[r2SCAN+D3(BJ)] monoclinic SO₃ in P2₁/c, +3% shear strain between [001] and [010]: mean distance to the closest neighbouring atom = 1.463 Å, distance from oxygen to the closest atom in its first coordination shell = 1.407 Å, maximum first-shell bond length around oxygen = 1.631 Å
[r²SCAN] hexagonal Y₂ZrAl₆ in P6/mmm, on the lattice of Sc2ZrAl6: mean distance to the closest neighbouring atom = 2.697 Å, Y-site bond length averaged over the 14 nearest neighbours = 3.050 Å
[r²SCAN] trigonal Rh₂Al₂Sn in P-3m1, on the lattice of Rh2In2Sn: mean distance to the closest neighbouring atom = 2.634 Å, Al-site bond length averaged over the 11 nearest neighbours = 2.975 Å
[r²SCAN] cubic Ba₂AuCu in Fm-3m, on the lattice of Ca2AuCu: mean distance to the closest neighbouring atom = 3.092 Å, Ba-site bond length averaged over the 8 nearest neighbours = 3.092 Å
[r²SCAN] trigonal Sn₃Ge₄C in P3m1, +2% uniaxial strain along [0001], other dimensions held: mean distance to the closest neighbouring atom = 2.400 Å, distance from carbon to the closest atom in its first coordination shell = 2.028 Å, maximum first-shell bond length around carbon = 2.028 Å
[r²SCAN] Ba2ZnTe2F2 in P-4m2, +3.38% shear strain between [001] and [100]: mean distance to the closest neighbouring atom = 2.659 Å, distance from tellurium to the closest atom in its first coordination shell = 2.681 Å, maximum first-shell bond length around tellurium = 2.715 Å
[r²SCAN] trigonal ScCuSSe in P3m1, on the lattice of LuCuSSe: mean distance to the closest neighbouring atom = 2.411 Å, Sc-site bond length averaged over the 6 nearest neighbours = 2.723 Å
[HSE] orthorhombic AsNO in I2₁2₁2₁, on the lattice of PNO: mean distance to the closest neighbouring atom = 1.724 Å, As-site bond length averaged over the 4 nearest neighbours = 1.727 Å
[r²SCAN] Au2HPS4 in P1, +3% biaxial strain in the (001) plane, other dimensions held: mean distance to the closest neighbouring atom = 1.945 Å, distance from hydrogen to the closest atom in its first coordination shell = 1.352 Å, maximum first-shell bond length around hydrogen = 1.352 Å
[GGA-PBEsol] orthorhombic Al₃As₂Bi in Imm2, on the lattice of Al3As2Sb: mean distance to the closest neighbouring atom = 2.479 Å, Bi-site bond length averaged over the 4 nearest neighbours = 2.679 Å
[r²SCAN] tetragonal Ag₉Li in P4/mmm, on the lattice of Ag9Cu: mean distance to the closest neighbouring atom = 2.834 Å, Li-site bond length averaged over the 12 nearest neighbours = 2.796 Å
[r²SCAN] trigonal CaAg₂Se₂ in P-3m1, on the lattice of SrAg2Se2: mean distance to the closest neighbouring atom = 2.826 Å, Ca-site bond length averaged over the 6 nearest neighbours = 3.054 Å